First-principles data

PET-OMAD-S+D3(BJ) (machine-learned potential) predicts that CsLuS2 (P6_3/mmc) (-1.5% isotropic strain within the (0001) plane) has a volume per atom of 25.0 Å³/atom.